Simulation summary

With DFT (PBEsol), we obtain for FePI in Pmn21 (+1% uniaxial strain along [010]) (remark: doubtful) a unit cell dimension b of 5.156 Å, a shortest I–neighbor distance in the first coordination shell of 2.577 Å and a d_max from I to its first coordination shell of 2.872 Å.
With PET-OMAD-S (machine-learned potential), we obtain for ScInO3 in R3c (biaxially strained by +1% in the (0001) plane) an E(ε) − E(0) of 2.117 meV atom⁻¹ and a direction-averaged in-plane stress σ_ip (positive for tension) of 2.903 GPa.